When CrOs3B8 [P63/mmc] is calculated with DFT-r2SCAN, the magnetic moment is 0.00 μB/atom.
We ran DFT-r2SCAN on Sr2Rh3Ir2B4 [Fmmm] and found that its magnetic moment is 0.00 μB/atom.